Calculated properties

orthorhombic Sb<sub>2</sub>Se<sub>3</sub>, F-on-Se substitution, 4c site, 3-fold coordinated by antimony, average site–Sb distance 2.87 Å | HSE06 hybrid DFT (remark: a further charge may be stable; this method missed its lab check) | highest thermodynamically stable charge state 1 e | lower end of the stable charge-state range -1 e
zincblende AlP (No. 216), Ca-on-Al substitution | r²SCAN with HSE06 band edges (remark: this method missed its lab check) | highest thermodynamically stable charge state 1 e | lower end of the stable charge-state range -1 e
ordered AlSb<sub>0.75</sub>As<sub>0.25</sub> (No. 215), Co at an interstitial site, alloy with ordered site occupancies | DD-RSH-CAM (remark: a lower state may be missing; this method missed its lab check) | highest thermodynamically stable charge state 2 e | lower end of the stable charge-state range 0.00 e
3R-MoS<sub>2</sub>, Gd-on-Mo substitution | HSE06 hybrid DFT (remark: not checked against measurements) | highest thermodynamically stable charge state 0.00 e
tetragonal BaTiO<sub>3</sub> (No. 99), Bi-on-Ti substitution | r²SCAN with HSE06 band edges (remark: the perfect host is probably unstable at 0 K; this method missed its lab check) | highest thermodynamically stable charge state 1 e | lower end of the stable charge-state range -1 e
ferroelectric orthorhombic ZrO<sub>2</sub>, Sn-on-Zr substitution | DD-RSH-CAM (remark: a further charge may be stable) | highest thermodynamically stable charge state 0.00 e | lower end of the stable charge-state range -2 e
zinc-blende ZnS (F-43m), interstitial Co | HSE06 hybrid DFT (remark: a lower state may be missing; this method missed its lab check) | highest thermodynamically stable charge state 2 e | lower end of the stable charge-state range 0.00 e
ordered ZnSe<sub>0.25</sub>S<sub>0.75</sub> (No. 215), Al at an interstitial site, alloy with ordered site occupancies | DD-RSH-CAM (remark: a lower state may be missing; this method missed its lab check) | highest thermodynamically stable charge state 3 e | lower end of the stable charge-state range -1 e
ordered In<sub>0.25</sub>Al<sub>0.75</sub>P (No. 215), Zn at an interstitial site, alloy with ordered site occupancies | r²SCAN with HSE06 band edges (remark: a lower state may be missing; a further charge may be stable) | highest thermodynamically stable charge state 2 e | lower end of the stable charge-state range 0.00 e
3R-InSe, Cr at an interstitial site | r²SCAN+rVV10 with HSE06 band edges (remark: a lower state may be missing; a charge may not be stable; a further charge may be stable) | highest thermodynamically stable charge state 2 e
zincblende CdTe (No. 216), In-on-Cd substitution | r²SCAN+rVV10 with HSE06 band edges (remark: this method missed its lab check) | highest thermodynamically stable charge state 1 e | lower end of the stable charge-state range 0.00 e
ZrSiO4 (I41/amd), Re on Zr's site | HSE06 hybrid DFT | highest thermodynamically stable charge state 3 e
tetragonal PbTiO<sub>3</sub> (No. 99), Rh-on-Pb substitution | r²SCAN with HSE06 band edges (remark: a charge may not be stable) | highest thermodynamically stable charge state 2 e
rhombohedral LaAlO<sub>3</sub>, Gd-on-Al substitution | HSE06 hybrid DFT | highest thermodynamically stable charge state 1 e | lower end of the stable charge-state range 0.00 e
ordered InAs<sub>0.25</sub>P<sub>0.75</sub> (No. 215), Li at an interstitial site, alloy with ordered site occupancies | HSE06 hybrid DFT (remark: a lower state may be missing; this method missed its lab check) | highest thermodynamically stable charge state 1 e | lower end of the stable charge-state range 0.00 e
B20 RuSi, Pt at an interstitial site | DD-RSH-CAM (remark: a lower state may be missing; a charge may not be stable; this method missed its lab check) | highest thermodynamically stable charge state 1 e | lower end of the stable charge-state range -2 e